Crystal & Case & Functional & Mean length of the stretching bonds [Å] \\
\hline
Q³ α-cristobalite SiO$_{2}$(101) surface (4.9 SiOH nm⁻²) & band of the Si-O stretch of O bonded to Hf and Si (mixed with the Hf-O stretch of O bonded to Hf and Si; one mode per cell) at the reacting site before the step Hf-O-H* + Hf(NMe2)4 → Hf-O-Hf(NMe2)3* + HNMe2 (earlier: HfCl4 binds at O-H and loses Cl as HCl, then H2O replaces the grafted group's Cl with OH, releasing HCl (three times)), cell covering 1.6 square nanometres & rev-vdW-DF2 & 1.621 \\